Calculated properties

self-consistent phonons (a learned potential corrected by PBEsol, on DFT's structure as the potential relaxed it when warm) gives rhombohedral ordered Cs1.5Na1.5Bi [R-3m] a SCPH volume V at T = 300 K using an interatomic potential corrected to PBEsol of 47.88 Å^3/atom and a degree of anharmonicity σ at 300 K from SCPH, as relaxed with a machine-learning potential corrected to PBEsol of 0.36.